r2SCAN+rVV10 predicts that a wurtzite AlN(0001) capacitor with short-circuited Mo(110) electrodes (8 cation planes thick, bcc Mo strained to fit the film, abrupt single-domain model, polarized from bottom to top, with one N moved from the film's outermost layer into the electrode at the top interface, one per 42 Å², neutral cell, planes counted from the interface that the polarization points away from) (remark: not checked against measurements) has a local band energy relative to E$_F$ in cation plane 1, with the defect minus without of -0.03 eV, a local band energy relative to E$_F$ in cation plane 2, with the defect minus without of -0.17 eV, a local band energy relative to E$_F$ in cation plane 3, with the defect minus without of -0.31 eV, a local band energy relative to E$_F$ in cation plane 4, with the defect minus without of -0.46 eV, a local band energy relative to E$_F$ in cation plane 5, with the defect minus without of -0.60 eV and a local band energy relative to E$_F$ in cation plane 6, with the defect minus without of -0.71 eV.

r2SCAN+rVV10 predicts that a Pca2_1 Hf$_{0.5}$Zr$_{0.5}$O$_2$(001) ferroelectric capacitor with CoAl(110) top and bottom electrodes in short circuit (8 cation planes thick, ordered alloy, CsCl-type CoAl strained to fit the film, abrupt single-domain model, polarization counted from cubic fluorite, polarized from bottom to top, with one O moved from the film's outermost layer into the electrode at the bottom interface, one per 79 Å², neutral cell, planes counted from the interface that the polarization points away from) (remark: not checked against measurements; the electrode is strained by up to 6.9%) has a local band energy relative to E$_F$ in cation plane 1, with the defect minus without of 0.06 eV, a local band energy relative to E$_F$ in cation plane 2, with the defect minus without of 0.02 eV, a local band energy relative to E$_F$ in cation plane 3, with the defect minus without of 0.02 eV, a local band energy relative to E$_F$ in cation plane 4, with the defect minus without of 0.01 eV, a local band energy relative to E$_F$ in cation plane 5, with the defect minus without of 0.01 eV and a local band energy relative to E$_F$ in cation plane 6, with the defect minus without of 0.00 eV.

r2SCAN+rVV10 gives a ferroelectric Pca2_1 Hf$_{0.5}$Zr$_{0.5}$O$_2$(001) film sandwiched between W(110) electrodes under short-circuit conditions (8 cation planes thick, ordered alloy, bcc W strained to fit the film, abrupt single-domain model, polarization counted from cubic fluorite, polarized from bottom to top, with one O moved from the film's outermost layer into the electrode at the top interface, one per 79 Å², neutral cell, planes counted from the interface that the polarization points away from) (remark: not checked against measurements) a local band energy relative to E$_F$ in cation plane 1, with the defect minus without of -0.02 eV, a local band energy relative to E$_F$ in cation plane 2, with the defect minus without of -0.04 eV, a local band energy relative to E$_F$ in cation plane 3, with the defect minus without of -0.05 eV, a local band energy relative to E$_F$ in cation plane 4, with the defect minus without of -0.07 eV, a local band energy relative to E$_F$ in cation plane 5, with the defect minus without of -0.09 eV and a local band energy relative to E$_F$ in cation plane 6, with the defect minus without of -0.11 eV.

r2SCAN+rVV10 gives a shorted FeCAP made of (001)-oriented Pca21 Hf$_{0.5}$Zr$_{0.5}$O$_2$ and (111)-oriented, tantalum-terminated TaN electrodes (8 cation planes thick, ordered alloy, rock-salt TaN strained to fit the film, abrupt single-domain model, polarization counted from cubic fluorite, polarized from bottom to top, with one O moved from the film's outermost layer into the electrode at the bottom interface, one per 79 Å², neutral cell, planes counted from the interface that the polarization points away from) (remark: not checked against measurements; an electrode reconstructed; the defect is spread over several sites) a local band energy relative to E$_F$ in cation plane 1, with the defect minus without of 0.02 eV, a local band energy relative to E$_F$ in cation plane 2, with the defect minus without of 0.01 eV, a local band energy relative to E$_F$ in cation plane 3, with the defect minus without of -0.01 eV, a local band energy relative to E$_F$ in cation plane 4, with the defect minus without of -0.01 eV, a local band energy relative to E$_F$ in cation plane 5, with the defect minus without of -0.01 eV and a local band energy relative to E$_F$ in cation plane 6, with the defect minus without of -0.01 eV.